Relaxed structures from a DFT study of interstitial Co in HfO2 (P21/c)

They can include metastable forms, forms that only their symmetry keeps from distorting, and reference structures, such as a clean host or a free molecule. Many lattices were held, and may come from another functional. Learned potentials proposed many of the starting structures, and made any amorphous part.

A supercell with the defect (1 Co, 48 Hf and 96 O atoms, charge -1), relaxed in r2SCAN:
145
Lattice="-4.2489 10.3633 -5.2169 4.2489 10.3633 5.2169 11.0918 -5.1816 -5.2374" pbc="T T T"
Hf 7.69 5.393 -8.926
O 6.137 6.53 -7.946
O 6.637 3.845 -7.723
O 6.665 9.034 -7.735
O 3.371 6.012 -7.052
O 8.485 0.881 -7.04
O 8.474 6.044 -7.032
O 8.465 11.238 -7.021
Hf 5.088 10.138 -6.755
Hf 5.082 4.959 -6.749
Hf 7.3 2.377 -6.31
Hf 2.203 7.544 -6.348
Hf 7.305 7.553 -6.32
O -1.105 8.439 -6.195
O 9.03 -1.716 -6.056
O 3.969 8.588 -6.077
O 3.913 3.45 -6.034
O 9.009 3.474 -6.016
O 9.032 8.639 -6.042
O 10.838 -3.92 -5.364
O 5.73 1.251 -5.337
O 10.835 1.266 -5.349
O 0.65 6.408 -5.347
O 5.753 6.419 -5.34
O 10.838 6.434 -5.314
O 0.559 11.625 -5.296
O 5.727 11.61 -5.339
O 10.836 11.618 -5.343
O 1.315 9.023 -5.175
O 6.222 3.914 -5.106
O 6.238 9.105 -5.118
O 2.981 6.85 -4.451
O 8.04 1.724 -4.417
O 8.049 6.91 -4.415
Co -0.884 10.712 -4.362
O 2.909 12.072 -4.42
O 8.04 12.088 -4.42
O -2.252 12.203 -4.348
Hf 9.769 -2.367 -4.154
Hf 4.652 7.982 -4.151
Hf -0.4 8.061 -4.221
Hf 9.766 13.165 -4.152
Hf 4.653 2.798 -4.129
Hf 9.758 2.812 -4.14
Hf 9.775 7.992 -4.143
Hf 4.631 13.149 -4.143
Hf -0.45 13.259 -4.099
Hf 6.858 0.208 -3.698
Hf 11.969 0.231 -3.709
Hf 1.76 5.407 -3.711
Hf 6.87 5.396 -3.704
Hf 11.978 5.4 -3.702
Hf 1.693 10.534 -3.689
Hf 6.868 10.574 -3.705
Hf 12.006 10.606 -3.725
Hf 6.87 15.753 -3.716
O 8.601 -0.855 -3.445
O 3.474 4.293 -3.41
O 8.591 4.321 -3.423
O -1.748 9.378 -3.352
O 3.469 9.454 -3.417
O 8.597 9.501 -3.435
O 3.484 14.676 -3.442
O 8.594 14.672 -3.447
O 5.301 1.333 -2.709
O 10.406 1.342 -2.732
O 0.209 6.534 -2.735
O 5.305 6.516 -2.73
O 10.407 6.519 -2.722
O 5.295 11.687 -2.733
O 10.418 11.7 -2.734
O 5.295 16.863 -2.744
O 5.809 -1.354 -2.552
O 0.194 11.781 -2.638
O 0.682 3.849 -2.5
O 5.797 3.844 -2.499
O 10.9 3.852 -2.505
O 0.69 9.029 -2.452
O 5.801 9.027 -2.509
O 10.913 9.031 -2.52
O 0.68 14.25 -2.491
O 5.79 14.196 -2.512
O 2.493 0.906 -1.847
O 7.613 0.852 -1.805
O 7.607 6.043 -1.8
O 12.724 6.046 -1.813
O 2.516 6.061 -1.815
O 2.498 11.225 -1.797
O 7.616 11.228 -1.814
O 2.469 16.338 -1.796
Hf 4.18 -0.248 -1.506
Hf -0.886 4.983 -1.535
Hf 4.228 4.968 -1.534
Hf 9.327 4.965 -1.526
Hf -0.885 10.145 -1.499
Hf 4.205 10.14 -1.543
Hf 9.342 10.146 -1.542
Hf -0.897 15.344 -1.506
Hf 4.229 15.323 -1.532
Hf 1.319 2.392 -1.098
Hf 6.43 2.355 -1.077
Hf 11.541 2.379 -1.094
Hf 1.321 7.548 -1.091
Hf 6.435 7.562 -1.094
Hf 11.552 7.562 -1.104
Hf 1.332 12.747 -1.071
Hf 6.437 12.732 -1.098
Hf 1.337 17.902 -1.102
O 8.152 3.437 -0.834
O 3.044 3.479 -0.794
O 13.262 3.459 -0.829
O 3.04 8.638 -0.804
O 8.165 8.635 -0.83
O 3.068 13.802 -0.821
O 4.863 6.442 -0.117
O 9.983 6.436 -0.126
O 4.866 11.614 -0.121
O 0.242 3.945 0.106
O 5.376 3.939 0.103
O 10.455 3.917 0.099
O 0.238 9.108 0.127
O 5.354 9.102 0.096
O 10.478 9.11 0.08
O 0.254 14.295 0.116
O 5.368 14.275 0.108
O 0.234 19.461 0.097
O 2.061 6.91 0.813
O 7.178 6.916 0.809
O 12.293 6.913 0.792
O 2.066 12.091 0.819
O 7.183 12.084 0.786
O 2.076 17.284 0.785
Hf 3.788 7.993 1.081
Hf 8.904 7.998 1.077
Hf 3.796 13.168 1.082
Hf 6.014 5.404 1.519
Hf 6.003 10.582 1.504
O 2.607 4.369 1.818
O 2.61 9.497 1.801
O 7.718 9.504 1.762
O 2.626 14.689 1.787
O 4.434 6.531 2.498
O 4.421 11.701 2.489
O 4.933 9.037 2.713
Hf 3.36 10.144 3.692
